First-principles data

formula, space group, case, theory, result
CsCl-type RuAl, -, "(110) face, 6.3 Å slab", DFT-PBEsol, D(E) averaged from about 0.2 eV below to about 0.2 eV above E_F 0.925 states/eV per atom
ZrNbCN, R3m, -, rev-vdW-DF2, D(E) averaged from about 0.2 eV below to about 0.2 eV above E_F 0.326 states/eV per atom; mean carrier speed at the Fermi energy 6.830 10⁵ m/s
cubic Li2AuGa, "F-43m, no. 216", -, r2SCAN+D3(BJ), D(E) averaged from about 0.2 eV below to about 0.2 eV above E_F 0.283 states/eV per atom; mean carrier speed at the Fermi energy 10.81 10⁵ m/s
monoclinic VSnS4, "P2/m, no. 10", "isolated sheet, 3L", DFT (r2SCAN), D(E) averaged from about 0.2 eV below to about 0.2 eV above E_F 0.311 states/eV per atom; spin polarization P close to the Fermi level 82.05 %; maximum site-projected spin moment 1.060 μB
orthorhombic CuTe, -, -, r2SCAN+D3(BJ), D(E) averaged from about 0.2 eV below to about 0.2 eV above E_F 0.326 states/eV per atom; mean carrier speed at the Fermi energy 7.633 10⁵ m/s
tetragonal CaCoNiAs2, "I-4m2, no. 119", "(100) face, 6.0 Å slab", DFT-PBEsol, D(E) averaged from about 0.2 eV below to about 0.2 eV above E_F 0.690 states/eV per atom; maximum site-projected spin moment 0.000 μB
dhcp Cu, -, "(0001) face, 14.7 Å slab", DFT-PBE, D(E) averaged from about 0.2 eV below to about 0.2 eV above E_F 0.338 states/eV per atom
orthorhombic PdNiGeSi, "Pmn2_1, no. 31", "(100) face, 3.5 Å slab", DFT-PBE, D(E) averaged from about 0.2 eV below to about 0.2 eV above E_F 0.504 states/eV per atom